The reaction O-H* + Hf(OtBu)4 → O-Hf(OtBu)3* + tBuOH (Hf(OtBu)4 = tetrakis(tert-butoxo)hafnium) at a full inhibitor layer of butylphosphonic acid (bound by BuPO3H2 + OH* → PC4H10O3* + H2O; 3.4 per nm²), less one molecule per cell, on a-SiO2 slab with 4.1 surface OH per nm² (1.45 nm² cell, gas at 10 Pa) was studied in transition-state theory on optB88-vdW//r2SCAN+rVV10 (remark: not checked against measurements; from a constrained structure, not a true saddle; one patch of a glass that a learned potential made; the slab has a lower form; with estimated vibrations), where its log10 k_fwd (k_fwd in s⁻¹, adsorbed reactant) at 250 °C equals -6.1. The reaction [C2H5O]* + Ru(chd)(CO)3 → [C2H5O]Ru(chd)(CO)2* + CO (Ru(chd)(CO)3 = tricarbonyl(1,3-cyclohexadiene)ruthenium) at a full inhibitor layer of ethanol (bound by EtOH → C2H5O* + ½ H2; 5.7 per nm²), less one molecule per cell, on bare Ru(0001) (1.57 nm² cell, gas at 10 Pa) was studied in transition-state theory on optB88-vdW//r2SCAN+rVV10 (remark: not checked against measurements; from a constrained structure, not a true saddle; the top may be a constrained point on the way into the layer; with estimated vibrations), where its log10 k_fwd (k_fwd in s⁻¹, adsorbed reactant) at 250 °C equals 1.7. The reaction InMe3 → InMe2* + Me* (InMe3 = trimethylindium) on amorphous Al2O3 with 7.2 OH per nm² (1.11 nm² cell, gas at 10 Pa) was studied in transition-state theory on rev-vdW-DF2//r2SCAN+rVV10 (remark: this method missed its lab check on sticking probabilities; includes a surface proton's move; one patch of a glass that a learned potential made; the slab has a lower form; with estimated vibrations), where its log10 k_fwd (k_fwd in s⁻¹, adsorbed reactant) at 250 °C equals 9.1. Within transition-state theory on rev-vdW-DF2//r2SCAN+rVV10, the reaction O-[C3H9Si]* + HfCl4 → O-HfCl3* + [C3H9Si]Cl at a full inhibitor layer of (dimethylamino)trimethylsilane (bound by SiMe3(NMe2) + H* → SiC3H9* + C2H7N; 2.5 per nm²), less one molecule per cell, on a-HfO2 slab with 6.7 surface OH per nm² (1.19 nm² cell, gas at 10 Pa) (remark: not checked against measurements; one patch of a glass that a learned potential made; with estimated vibrations) is found to have a log10 k_fwd (k_fwd in s⁻¹, adsorbed reactant) at 250 °C of -8.2. Within transition-state theory on ωB97M-V//r2SCAN+rVV10, the reaction RuCpEt(CO)2 → RuC9H10O2* (in which the surface's Si-N bond parts; RuCpEt(CO)2 = dicarbonyl(cyclopentadienyl)(ethyl)ruthenium) at a full inhibitor layer of acetylacetone (enol) (bound by Hacac + NH2* → C5H7O2* + NH3; 3.4 per nm²), less one molecule per cell, on NH2/NH-terminated amorphous Si3N4 (4.3 NH2/nm², 4.3 NH/nm²) (1.16 nm² cell, gas at 10 Pa) (remark: not checked against measurements; its edge-sharing tetrahedra may be unusually reactive; one patch of a glass that a learned potential made; the slab has a lower form; with estimated vibrations) is found to have a log10 k_fwd (k_fwd in s⁻¹, adsorbed reactant) at 250 °C of -10.0. Within transition-state theory on rev-vdW-DF2//r2SCAN+rVV10, the reaction Mo(NtBu)2(NMe2)2 → Mo(NtBu)(NMe2)2* + NtBu* (Mo(NtBu)2(NMe2)2 = bis(tert-butylimido)bis(dimethylamido)molybdenum) at a full inhibitor layer of trimethoxy(propyl)silane (bound by Si(nPr)(OMe)3 → SiC5H13O2* + CH2O* + ½ H2; 2.0 per nm²), less one molecule per cell, on clean Mo(110) surface (1.54 nm² cell, gas at 10 Pa) (remark: not checked against measurements; a structure isn't fully relaxed; from a constrained structure, not a true saddle; the inhibitors move aside, over an unknown barrier; the top may be a constrained point on the way into the layer; with estimated vibrations) is found to have a log10 k_fwd (k_fwd in s⁻¹, adsorbed reactant) at 250 °C of -29.9.